{"compound": "β-Si3N4", "space_group": "P63/m", "system": "started as P63/m", "method": "WC", "remark": "doubtful: it includes the strain energy of another functional's geometry", "energy relative to the I-43d structure [meV/atom]": -84.25}